DFT results

Formula; Space group; lab value; Functional; Result
ordered Hg₀.₂₅Cd₀.₇₅Te; P4̄m2, #115; -; r2SCAN+rVV10; "density 6.28 g/cm³; energy above competing phases 3 meV/atom; cohesive energy 2.27 eV/atom"
ordered Ta₀.₅Nb₁.₅Se; C2/m, #12; -; r2SCAN+rVV10; "density 9.23 g/cm³; energy above competing phases 8 meV/atom; cohesive energy 6.30 eV/atom; states at Fermi level 0.49 per eV per atom"
Mg32BC15; Im-3m; -; r2SCANh; "density 2.50 g/cm³; energy above competing phases 203 meV/atom"
K₂Bi₈Se₁₃; C2/m, #12; -; r2SCAN+rVV10; "density 6.71 g/cm³; energy above competing phases -4 meV/atom; cohesive energy 3.11 eV/atom"
MgIn₂SnN₄; I4̄, #82; -; r2SCAN; "density 6.04 g/cm³; energy above competing phases 18 meV/atom; cohesive energy 3.89 eV/atom"
EuNi₄As₂; P4₂/mnm, #136; -; r2SCAN+rVV10; "density 9.00 g/cm³; energy above competing phases 32 meV/atom; cohesive energy 4.59 eV/atom; states at Fermi level 0.95 per eV per atom"
Ta2NbAlB8; P6/mmm; -; r2SCAN; "density 8.72 g/cm³; energy above competing phases 71 meV/atom; cohesive energy 6.80 eV/atom; states at Fermi level 0.24 per eV per atom"
RbLaI4; C2/c; -; r2SCAN+rVV10; "density 3.42 g/cm³; energy above competing phases 108 meV/atom; cohesive energy 3.46 eV/atom"
Zr₅AlSb₃; P6₃/mcm, #193; -; r2SCAN; "density 7.37 g/cm³; energy above competing phases -11 meV/atom; cohesive energy 5.21 eV/atom; states at Fermi level 0.46 per eV per atom"
Tc₃Fe₉Co; P1, #1; -; r2SCAN; "density 8.82 g/cm³; energy above competing phases 61 meV/atom; cohesive energy 5.02 eV/atom; states at Fermi level 0.63 per eV per atom"
LaSbS₃; P2₁/c, #14; -; r2SCAN; "density 4.93 g/cm³; energy above competing phases 41 meV/atom; cohesive energy 4.44 eV/atom"
Ba₃Zr₂O₆; I4/mmm, #139; -; r2SCAN; "density 5.96 g/cm³; energy above competing phases 102 meV/atom; cohesive energy 6.31 eV/atom; states at Fermi level 0.10 per eV per atom"
PrNi₂Ge₂; I4/mmm, #139; -; r2SCAN; "density 7.93 g/cm³; energy above competing phases -48 meV/atom; states at Fermi level 0.68 per eV per atom"
BiInTe₂; R3m, #160; -; PBEsol; "density 7.25 g/cm³; energy above competing phases 44 meV/atom; states at Fermi level 0.04 per eV per atom"
Cu₄Zn; I4/m, #87; -; r2SCAN; "density 8.98 g/cm³; energy above competing phases 3 meV/atom; cohesive energy 3.47 eV/atom; states at Fermi level 0.27 per eV per atom"
chalcopyrite AgAlSe₂; -; density = 5.07 g/cm³ (chalcopyrite, X-ray); r2SCAN+rVV10; "density 5.01 g/cm³; energy above competing phases -39 meV/atom; cohesive energy 3.79 eV/atom"
LaZrPt; Pnma, #62; -; r2SCAN; "density 9.50 g/cm³; energy above competing phases 48 meV/atom; cohesive energy 5.95 eV/atom; states at Fermi level 0.98 per eV per atom"
Lu₇Ta₈SbO₃₂; C2, #5; -; r2SCAN; "density 9.50 g/cm³; energy above competing phases 13 meV/atom; cohesive energy 7.28 eV/atom"
Mn₇GeN₂; P4/mmm, #123; -; r2SCAN+rVV10; "density 6.44 g/cm³; energy above competing phases 23 meV/atom; cohesive energy 4.16 eV/atom; states at Fermi level 0.50 per eV per atom"
SnNb2O6; C2/c; -; r2SCAN; "density 5.67 g/cm³; energy above competing phases -31 meV/atom; cohesive energy 6.25 eV/atom"
Ba₂Ga₃Ge; Fmmm, #69; -; r2SCAN; "density 5.44 g/cm³; energy above competing phases -11 meV/atom; cohesive energy 3.38 eV/atom; states at Fermi level 0.33 per eV per atom"
TlMgF3; Pm-3m; -; r2SCAN; "density 6.98 g/cm³; energy above competing phases -1 meV/atom; cohesive energy 4.36 eV/atom"
La₂Si₃; P1̄, #2; -; r2SCAN; "density 4.98 g/cm³; energy above competing phases 58 meV/atom; cohesive energy 5.08 eV/atom; states at Fermi level 0.46 per eV per atom"
Ca6RuO8; Fm-3m; -; r2SCAN; "density 3.72 g/cm³; energy above competing phases 10 meV/atom; cohesive energy 5.60 eV/atom"
Ag₈Al₇MoO₁₆; P3̄m1, #164; -; r2SCANh; "density 6.44 g/cm³; energy above competing phases 106 meV/atom"
B2 ScRu; Pm-3m; density = 7.4 g/cm³ (B2); r2SCAN+rVV10; "density 7.52 g/cm³; cohesive energy 6.00 eV/atom; states at Fermi level 0.758 per eV per atom"
Cu20O8(AsO4)7(SO4); P1; -; r2SCAN+U; "density 5.21 g/cm³; energy above competing phases 21 meV/atom; states at Fermi level 0.17 per eV per atom"
Pd3Te2; Ibam; Pd3Te2 (Rh3Te2 type, Cmcm): density = 9.87 g/cm³ (X-ray density, X-ray diffraction); r2SCAN; "density 9.53 g/cm³; energy above competing phases 60 meV/atom; cohesive energy 3.71 eV/atom; states at Fermi level 0.59 per eV per atom"
trirutile ZnSb₂O₆; -; density = 6.75 g/cm³ (tetragonal, C4 type); r2SCAN+rVV10; "density 6.65 g/cm³; energy above competing phases -118 meV/atom; cohesive energy 4.38 eV/atom"
MnFeCo₂; Fm3̄m, #225; -; r2SCAN; "density 8.27 g/cm³; energy above competing phases 19 meV/atom; cohesive energy 4.52 eV/atom; states at Fermi level 0.38 per eV per atom"
CrTi₂F₉; P3̄m1, #164; -; r2SCAN; "density 3.02 g/cm³; cohesive energy 5.18 eV/atom"
Mg₄Hg₃SnSi₈P₁₆; I4̄, #82; -; r2SCANh; "density 3.78 g/cm³; energy above competing phases 50 meV/atom"